Computed values

## CsH2PO2 (Pnma), electrons
r2SCAN with spin–orbit coupling results
(PF/τ)_max (300 K): 13 ×10¹⁰ W/(m K² s)
(PF/τ)_max (600 K): 30 ×10¹⁰ W/(m K² s)
(PF/τ)_max (900 K): 46 ×10¹⁰ W/(m K² s)

## langasite-type Sr$_{3}$Ga$_{3}$NbSi$_{2}$O$_{14}$
DFT-r2SCAN results
energy above hull (E$_{hull}$): 0.0 meV/atom
E$_{coh}$: 5.91 eV atom⁻¹
density: 4.63 g/cm3
expt.: density 4.65 g/cm³ (langasite type, single crystal, 298 K)

## CaCu(SeO3)2 (C2/c), at 300 K
DFT-r2SCAN results
phonon thermal conductivity in the a direction inside one 100 nm grain: 1.9 W/m·K
phonon thermal conductivity in the b direction inside one 100 nm grain: 3.7 W/m·K
c-axis lattice thermal conductivity of a single 100 nm grain: 2.5 W/m·K

## Ca2TeO5 (C2/c), at 600 K
DFT-r2SCAN results
upper cut-off frequency enclosing 50% of the integrated spectral thermal conductivity κ(ω): 79 cm^-1
upper cut-off frequency enclosing 90% of the integrated spectral thermal conductivity κ(ω): 339 cm^-1

## SrMoF$_{7}$ (P2$_{1}$, monoclinic)
r2SCAN+U and HSE06 results
highest electromechanical coupling k² in the thickness-shear mode: 0.7 %
max. e31,f (clamped film): 0.22 C/m2
maximum energy harvesting figure of merit: 0.54 GPa

## Ba2NiIrO6 (Fm-3m), at 600 K
r2SCAN+U results
frequency below which phonons contribute 50% of κ$_{L}$ in 100 nm grains: 80 cm^-1
frequency below which phonons contribute 90% of κ$_{L}$ in 100 nm grains: 170 cm^-1

## Sc$_{4}$P$_{3}$Se (Cmmm, orthorhombic)
DFT-r2SCAN results
unscreened plasma frequency: 4.0 eV
root-mean-square Fermi velocity: 0.71 ×10⁶ m/s
ω$_{log}$: 27 meV
coupling-weighted RMS phonon energy: 30 meV
EPC constant λ × second moment of the phonon energy ⟨ω²⟩: 160 meV²
median phonon energy weighted by α²F(ω)/ω: 28 meV

## La$_{2}$O$_{2}$(O$_{2}$) (Amm2, orthorhombic)
DFT-r2SCAN results
remark: without LO-TO splitting
highest phonon wavenumber at q = 0 (without LO–TO splitting): 841 cm^-1